DFT results

monoclinic indium gallium zinc oxide (InGaZnO4) (P2/m), complex formed by an oxygen interstitial and hafnium at the indium position, cation-ordered model, 6-fold O-coordinated In site, mean neighbour distance 2.19 Å, spin moment 1 μB at charge +2 and 0 μB at charge +1
functional: DD-r2SCAN
remark: such values missed their lab check
Franck–Condon relaxation energy in charge state +2 after a vertical transition from charge state +1: 1.34 eV
mean number of phonons emitted (Huang–Rhys factor) on relaxing in charge state +2 from the charge +1 geometry: 42
ħω_eff, charge state q = +2, along the +2/+1 configuration coordinate: 28 meV
Franck–Condon relaxation energy in charge state +1 after a vertical transition from charge state +2: 1.61 eV
mean number of phonons emitted (Huang–Rhys factor) on relaxing in charge state +1 from the charge +2 geometry: 47
ħω_eff, charge state q = +1, along the +2/+1 configuration coordinate: 31 meV

grain boundary diffusion of P along the Σ7 (321)[-111] symmetric tilt boundary in fcc Rh
functional: PBEsol
remark: the same calculation in r2SCAN missed its lab check
energy of substitutional P above the most favourable P configuration there: 0.00 eV
relative energy of the substitutional P–vacancy pair on Rh sites, referenced to the most stable P state there: 0.81 eV
P interstitial(cy) energy relative to the P ground-state configuration there: 0.01 eV

aqueous cleavage of the Si-O bond of Si(SiH3)3-OH (a cluster model of silicon) by OH⁻, microsolvated by 3 extra waters, 1 mol/L etchant, associative route
functional: r2SCAN-D4/SMD//B3LYP-D4
remark: this method missed its lab check
Δ‡G at 25 °C (greatest increase from the reactants or any preceding local minimum): 57.2 kJ/mol
log10 of the reaction rate per bond in 1/s from the Eyring equation at 25 °C with 1 M etchant: 2.8

a-Al2O3 with a surface fluorine concentration of 7.2 at./nm², etch step *AlF2 + *O + HF(g) + H2O(g) → *AlF2-F + *O-H + H2O(g), where F is shared with Al (HF splitting its H-F bond over AlF2 and O, with H2O as the proton's relay), one Al at the site, starting with bonds of 1.65 and 1.72 Å to F and of 1.79 and 1.82 Å to O, simulation cell of 1.11 nm²
functional: rev-vdW-DF2//r2SCAN+rVV10
remark: not checked against measurements; a higher saddle may lie on the way; one patch of a glass that a learned potential made; one site of one small amorphous model; other bonds change too; the barrier may be largely the molecule's release from another site; the molecule first splits at other atoms; the saddle covers only a later part of the step; the surface is metastable, as it has a lower form
activation energy from the adsorbed state: 0.62 eV
saddle-point energy relative to the separated-reactant asymptote: -1.48 eV